| Crystal | Symmetry | Theory | Overall proportion of CBM spin polarization along one axis from r2SCAN [%] | Valence-band-edge valley splitting calculated with r²SCAN [meV] |
|---|---|---|---|---|
| half-Heusler TiPdSn | F-43m, cubic | r2SCAN with spin-orbit coupling | 33 | 0.000 |